Simulation summary

formula & symmetry & functional & result \\
\hline
K4Nb8SiO34P4 & P-4m2 & DFT-r2SCAN & mean Bader charge (K) 0.90 e; mean Bader charge (Nb) 2.95 e; mean Bader charge (Si) 3.31 e; mean Bader charge (P) 3.90 e; mean Bader charge (O) -1.36 e \\
FrBrF4 & Immm & DFT-r2SCAN & mean Bader charge (Fr) 0.97 e; mean Bader charge (Br) 1.51 e; mean Bader charge (F) -0.62 e \\
Au2CuSr2 & Immm & DFT-r2SCAN & mean Bader charge (Sr) 1.35 e; mean Bader charge (Cu) -0.26 e; mean Bader charge (Au) -1.22 e \\
NiSbP2O8 & P21/m & r²SCAN+U & mean Bader charge (Ni) 1.45 e; mean Bader charge (Sb) 2.55 e; mean Bader charge (P) 3.86 e; mean Bader charge (O) -1.46 e \\